Computed values

[HSE06+D3] HfS2 (R-3m), sheet, 1 layer: ionization energy = 7.01 eV
[rSCAN] YGaN2 (P3m1), (11-20) surface, 7.0 Å film: ionization energy = 3.87 eV
[r2SCAN] rhombohedral Zn2In2O5 (R3m), (11-20) slab, t_film = 3.4 Å: ionization energy = 5.87 eV
[r2SCAN] monoclinic TiSnS3Se (Cm), atomically thin sheet, 1 monolayer (remark: doubtful): ionization energy = 6.43 eV
[rev-vdW-DF2] trigonal TiSn2S6 (P-31m), atomically thin sheet, N = 2 layers: ionization energy = 6.89 eV
[r2SCAN] monoclinic Mg2TaN3 (C2/m), (0 1 0) slab, t_film = 13.9 Å: ionization energy = 4.66 eV
[PBEsol] rhombohedral Cd3Hg2Se5 (R3m), (11-20) slab, t_film = 8.6 Å: ionization energy = 5.52 eV
[sX-LDA] monoclinic Hf2Pt2S3Se5 (Cm), atomically thin sheet, 1 monolayer (remark: doubtful): ionization energy = 6.11 eV
[r2SCAN] orthorhombic tin sesquiselenide (Pnma), (0 0 1) slab, t_film = 14.3 Å: ionization energy = 5.35 eV
[optPBE-vdW] monoclinic K5AuCl4 (C2/m), (0 1 0) slab, t_film = 8.9 Å: ionization energy = 5.08 eV
[PBEsol] InGa4P4As (R3m), (11-20) surface, 3.9 Å film: ionization energy = 5.49 eV
[PBEsol] MgCd2Zn2Se5 (R3m), (11-20) surface, 4.1 Å film: ionization energy = 5.86 eV
[r2SCAN+D3(BJ)] tetragonal BeZn3Te4 (I-42m), (1 0 0) slab, t_film = 14.9 Å: ionization energy = 5.69 eV
[PBEsol] monoclinic Pb4SnS3Se2 (Cm), (0 1 0) slab, t_film = 6.3 Å: ionization energy = 4.31 eV
[r2SCAN+D4] rhombohedral Cd3HgS2Se2 (R3m), (11-20) slab, t_film = 10.5 Å: ionization energy = 5.93 eV
[HSE06+D3] monoclinic LiTlCl4 (C2/m), atomically thin sheet, N = 3 layers: ionization energy = 8.92 eV
[PBEsol] monoclinic Hg2Zn2STe3 (Cm), (0 1 0) slab, t_film = 10.8 Å: ionization energy = 5.21 eV
[HSE06] orthorhombic Mg2HgZn2Te5 (Imm2), (1 0 0) slab, t_film = 8.9 Å: ionization energy = 5.89 eV
[HSE06] orthorhombic Ra2PdO3 (Immm), (0 1 0) slab, t_film = 8.2 Å (remark: doubtful: this k-mesh is coarse for a metal): ionization energy = 3.60 eV
[N12-SX] monoclinic Bi3PS3 (P21/m), (0 1 0) slab, t_film = 8.1 Å: ionization energy = 5.16 eV
[PBEsol] rhombohedral BaPb2C2O6F2 (R-3m), atomically thin sheet, N = 3 layers: ionization energy = 5.21 eV
[HISS] tin sesquisulfide, atomically thin sheet: ionization energy = 6.38 eV
[r2SCAN+D3(BJ)] tetragonal KCaAs (P4/nmm), (1 0 0) slab, t_film = 10.1 Å: ionization energy = 3.31 eV
[mTASK] monoclinic RhSbS3 (P21/m), atomically thin sheet, N = 3 layers: ionization energy = 4.76 eV